Computed values

| crystal | case | functional | remark | harmonic free energy of adsorption at 10 Pa and 200 °C [eV] | harmonic free energy of adsorption at 10 Pa and 300 °C [eV] | harmonic free energy of adsorption at 10 Pa and 400 °C [eV] |
|---|---|---|---|---|---|---|
| CH$_2$CCHCCH* on Mo(321) | - | rev-vdW-DF2 | this method missed its lab check on binding energies | -4.45 | -4.13 | -3.82 |
| AlBr/Al$_3$Ta(110) (Al-terminated) | - | RPBE//rev-vdW-DF2 | the same calculation in rev-vdW-DF2 missed its lab check on binding energies; the surface itself rearranges; some starts fell apart, so it may be short-lived | 0.08 | 0.32 | 0.56 |
| N(CH$_3$)$_3$ adsorbed on the Al/Co-terminated CoAl(110) surface | - | rev-vdW-DF2 | this method missed its lab check on binding energies | 0.34 | 0.59 | 0.83 |
| Hacac adsorbed on Ru(10-11) | Hacac: acetylacetone (enol) | optB88-vdW//rev-vdW-DF2 | the same calculation in rev-vdW-DF2 missed its lab check on binding energies | -0.59 | -0.27 | 0.04 |
| CH3CH(CH3)OH adsorbed on Al-terminated γ-TiAl(110) | - | r2SCAN+rVV10//rev-vdW-DF2 | the same calculation in rev-vdW-DF2 missed its lab check on binding energies; the slab's lower magnetic state isn't used | 0.31 | 0.55 | 0.80 |
| adsorbed Al(Me-amd)(CH$_3$)$_2$ on RhAl(110) with Al/Rh termination | Me-amd: N,N'-dimethylacetamidinate | r2SCAN+rVV10//rev-vdW-DF2 | the same calculation in rev-vdW-DF2 missed its lab check on binding energies | -0.19 | 0.15 | 0.50 |
| SiF$_4$ adsorbed on RhSi(011) (MnP type, b < a < c setting) with Si termination | - | optB88-vdW//rev-vdW-DF2 | the same calculation in rev-vdW-DF2 missed its lab check on binding energies | 0.75 | 0.96 | 1.17 |
| cyclo-C(CHCH$_3$)CHCHCHCH adsorbed on Rh(211) | - | optB88-vdW//rev-vdW-DF2 | the same calculation in rev-vdW-DF2 missed its lab check on binding energies | -2.12 | -1.82 | -1.53 |
| I2 adsorbed on Ni/Si-terminated NiSi(111) | - | optB88-vdW//rev-vdW-DF2 | the same calculation in rev-vdW-DF2 missed its lab check on binding energies; some starts fell apart, so it may be short-lived | 0.14 | 0.36 | 0.59 |
| atomic I adsorbed on Si-terminated C54-TiSi2(111) | - | RPBE//rev-vdW-DF2 | the same calculation in rev-vdW-DF2 missed its lab check on binding energies | -0.99 | -0.79 | -0.59 |
| SiCl$_4$ adsorbed on the Si-terminated (112) surface of tetragonal MoSi$_2$ | - | optB88-vdW//rev-vdW-DF2 | the same calculation in rev-vdW-DF2 missed its lab check on binding energies | 0.66 | 0.89 | 1.12 |
| Al(CH$_3$CH(CH$_2$)CH$_3$)F$_2$ adsorbed at the Al/Ir-terminated (110) face of IrAl | - | rev-vdW-DF2 | this method missed its lab check on binding energies | -0.77 | -0.48 | -0.19 |
| surface-bound Si$_2$Cl$_6$ on (210)-oriented HfSi (silicon termination, axial lengths b < c < a) | - | rev-vdW-DF2 | this method missed its lab check on binding energies; a pose with a barely broken bond is lower; some starts fell apart, so it may be short-lived | -0.24 | 0.03 | 0.30 |
| Hdmap adsorbed on Ni-terminated δ-Ni2Si(100) (axes b < a < c) | Hdmap: 1-dimethylamino-2-propanol | r2SCAN+rVV10//rev-vdW-DF2 | the same calculation in rev-vdW-DF2 missed its lab check on binding energies | -0.62 | -0.33 | -0.04 |
| cyclo-C(CH$_3$)CH$_2$CH$_2$CH$_2$CH adsorbed on Ir(211) | - | RPBE//rev-vdW-DF2 | the same calculation in rev-vdW-DF2 missed its lab check on binding energies | 0.48 | 0.76 | 1.04 |
| 1,3-c-C6H8 adsorbate on Cu(111) | chd: 1,3-cyclohexadiene | r2SCAN+rVV10//rev-vdW-DF2 | the same calculation in rev-vdW-DF2 missed its lab check on binding energies | 0.21 | 0.45 | 0.69 |